DFT results

compound  space group  case  method  remark  result
orthorhombic lanthanum iron silicide LaFeSi<sub>2</sub>(001)  Cmcm, No. 63  4.0 Å thick film  HSE12s  doubtful  work function 3.59 eV
tetragonal In<sub>5</sub>AsSb<sub>4</sub>  I-4, No. 82  -  DFT-r2SCAN  -  volume 33.8 Å³/atom
monoclinic platinum palladium nickel silicide PtPd<sub>2</sub>Ni<sub>5</sub>Si<sub>4</sub>  Pm, No. 6  arsenic dopant on a silicon site (As<sub>Si</sub>) (next to 5 Ni, 2 Pd and 2 Pt), 1-in-8 replacement  r2SCAN+SOC  -  substitution energy 1.06 eV
monoclinic Hf<sub>4</sub>Ni<sub>4</sub>Si<sub>5</sub>Ge<sub>3</sub>  Cm, No. 8  -  DFT-PBEsol  -  density 9.267 g/cm³; mean distance to the nearest neighbour 2.358 Å; lattice constant a 7.225 Å; lattice constant b 7.761 Å; lattice constant c 8.547 Å; β of the conventional cell 102.2 °